compound & space group & case & functional & remark & result \\
\hline
SiH$_3$N(CH$_3$)$_2$ adsorbed on the N(CH$_3$)$_2$-precovered Si-terminated CoSi$_2$(111) surface (3.6 N(CH$_3$)$_2$/nm²) & - & slab cell with a surface area of 1.12 nm² & RPBE//rev-vdW-DF2 & the same calculation in rev-vdW-DF2 missed its lab check on clean surfaces & adsorption energy E$_{ads}$ (negative = bound) 0.38 eV \\
scandium trialuminide (Al$_3$Sc) & - & close-packed step with a triangular microfacet (type B) between (111) terraces, L12 structure, unreconstructed, one layer high, from the vicinal (221) surface with terraces 8.3 Å wide, second lowest-energy edge termination in PBEsol at midway chemical potentials, whose least coordinated atom is Al with 7 neighbours, with 0.33 fewer Sc atoms per period than the crystal and its terraces would have & r2SCAN+rVV10 on rescaled PBEsol geometries & this method missed its lab check & E$_{step}$ per period (μ halfway between the pure-element limits) 646 meV; ledge energy per unit length at the centre of the chemical potential window set by the pure elements 112.0 meV/Å; formation energy per step period at the chemical potential of elemental aluminum 321 meV; formation energy per step period at the chemical potential of elemental scandium 972 meV \\
lone Ti atom adsorbed on H-covered Si(100)-2×1 (two H per dimer, one on each Si atom) & - & with any surface reaction taken into account & HSE06+D3(BJ)//r2SCAN+rVV10 & the same calculation in r2SCAN+rVV10 missed its lab check; an atom lies within the surface; it reacts with the surface, and a lower structure may well be missing & adatom binding energy E$_b$, free-atom reference (positive = bound) 2.90 eV \\
pristine (001) facet of C54-type TiSi$_2$ & - & surface Si atom (bonded to Si and 3 Ti, and to C of the adsorbate; 0.1 Å above the adsorbate-free surface's top heavy atom) beside intact adsorbed CO, at a coverage of 0.64/nm² & r2SCAN on r2SCAN+rVV10 geometries & the thin slab distorts; the surface is metastable, as it has a lower form & Q$_{Bader}$ of Si (ground state) 0.25 e; Si Bader charge (core-hole state, incl. hole charge) -0.41 e \\
the gas-phase dissociation MoF4(NH2)⁺ → MoF4⁺ + NH2 & - & - & ωB97M-V//ωB97X-D3(BJ) & not checked against measurements & fragmentation energy at 0 K 2.92 eV \\
F_O defect in a-In-Ga-Zn-O with a cation ratio of In:Ga:Zn = 5:1:6 & - & on a host O site, original nearest neighbours Zn (2.02 Å), Zn (2.03 Å), In (2.17 Å) and In (2.19 Å) & DD-PBE0 & a learned potential made the glass; not checked against measurements; one site in one model & charge-state transition level (+/−) under the CBM -0.34 eV \\
Hf$_2$Ge & I4/mcm, tetragonal & crystal structure from r2SCAN & GGA-PBEsol & - & (ρ₀λ)_a, constant mean free path 29.5 ×10⁻¹⁶ Ω m²; ρ₀λ product along c (constant mean free path approximation) 10.5 ×10⁻¹⁶ Ω m²; ρλ product (constant mean free path, from the direction-averaged conductivity) 18.4 ×10⁻¹⁶ Ω m² \\
hydroxylated m-HfO$_2$(-111) with terminal and bridging OH coverages of 2.3 and 2.3 nm⁻² & - & F atom (bonded to C; one of 3 alike) of intact adsorbed CF4, at a coverage of 0.76/nm² & r2SCAN ΔSCF on r2SCAN+rVV10 geometries & not checked against measurements & F 1s core-level shift with respect to C-bound F in gaseous CF$_4$ -0.73 eV; initial-state part of BE(F 1s) − BE(1s of C-bonded F in CF$_4$ gas) 0.49 eV; final-state contribution to the F 1s core-level shift relative to F bonded to C in gas-phase CF$_4$ -1.22 eV \\
a-InGaZnO (In:Ga:Zn = 5:1:3) & - & In atom (bonded to 6 O; 3.72 Å from the defect) at interstitial H (charge -1; as H on metal; nearest metals In at 1.8 Å, Ga at 2.0 Å, Ga at 2.6 Å, Zn at 2.8 Å and In at 3.4 Å) & r²SCAN & not checked against measurements; a learned potential made the glass; usually not the lowest form at this charge; without the cell's charged background, about 0.2 eV higher per unit of positive charge; with the core hole its sign may differ & In 1s binding energy shift without final-state effects, relative to the In average in the defect-free film -0.19 eV; initial-state indium 1s core-electron binding energy minus that of the same atom without the defect 0.03 eV \\
methyl-terminated amorphous SiO$_2$ with residual OH (2.8 Si-CH$_3$ and 1.4 OH per nm²), a model of SiOCH & - & reaction O-H* + Ru(EtCp)(NC4H4) → O-Ru(EtCp)* + pyrrole (Ru(EtCp)(NC4H4) = (ethylcyclopentadienyl)(pyrrolyl)ruthenium) at a full inhibitor layer of (dimethylamino)trimethylsilane (bound by SiMe3(NMe2) + H* → SiC3H9* + C2H7N; 0.7 per nm²), in-plane cell area 1.45 nm² & optB88-vdW//r2SCAN+rVV10 & not checked against measurements; one patch of a glass that a learned potential made; the slab may have a lower form & adsorbed-product state energy with respect to the isolated reactants 0.02 eV; energy of the separated products relative to the separated reactants 1.14 eV \\
wurtzite-type Al$_{0.67}$Sc$_{0.33}$N(0001) capacitor with Si-terminated CoSi$_2$(111) electrodes at zero bias & - & 8 cation planes thick, ordered alloy with zigzag chains of the rarer cation, fluorite-type CoSi2 strained to fit the film, abrupt single-domain model & r2SCAN+rVV10 & not checked against measurements & lower principal epitaxial strain of the electrode on the film (tensile positive) -1.7 %; higher principal misfit strain in the electrode fitted to the film (+ tensile, − compressive) -1.2 % \\
B19 MoRh & Pmma, orthorhombic & r²SCAN geometry, b < a < c setting & LAK + Boltzmann transport with a constant relaxation time & the same calculation in r2SCAN missed its lab check on Hall coefficients for a constant mean free path; the lattice has imaginary phonons at 295 K in one or more functionals & low-field ordinary Hall constant at 295 K for a field applied along the a direction (positive if hole-like) 1.78 ×10⁻¹⁰ m³/C; 295 K ordinary Hall coeff. (low field, B along b, − for electrons, + for holes) 2.31 ×10⁻¹⁰ m³/C; normal Hall coefficient at 295 K in a weak magnetic field parallel to c (negative for n-type conduction) 0.844 ×10⁻¹⁰ m³/C; direction-averaged ordinary low-field Hall coefficient R$_H$ at 295 K (negative for electrons) 1.64 ×10⁻¹⁰ m³/C \\